Calculated properties

LaRuIrAsP (space group C222₁, #20) by r²SCAN+SOC (remark: doubtful: the cell and its end members may not have kept one structure) => E_mix (ref. LaRuIrAs₂ and LaRuIrP₂, both I4̄m2) -3.270 meV per atom
ordered LaRuIrAs₁.₅P₀.₅ (space group C2, #5) by r²SCAN (remark: doubtful: the cell and its end members may not have kept one structure) => E_mix (ref. LaRuIrAs₂ and LaRuIrP₂, both I4̄m2) -2.345 meV per atom